| compound | system | theory | remark | energy of mixing from MoSeTe and MoSTe as such sheets [meV/atom] |
|---|---|---|---|---|
| Mo3Se2STe3 | ultrathin sheet | rSCAN | doubtful: the cell and its end members may not have kept one structure | -3.333 |